Computed values

With LAK on r²SCAN geometries, we obtain for an In atom (bonded to 5 O; to 6 O without the defect; 2.96 Å from the defect) at an O vacancy holding two H (charge 0; as two H on metals; the missing O was bonded to 2 In, 1 Ga and 1 Zn; nearest metals Ga at 1.7 Å, Zn at 2.1 Å, In at 2.5 Å, In at 2.8 Å and Ga at 2.9 Å) in a-InGaZnO4 at a low density of 5.53 g/cm³ (remark: such values missed their lab check, which had only other elements; a learned potential made the glass) a ¹¹⁵In nuclear quadrupole coupling constant (C_Q) of -154 MHz.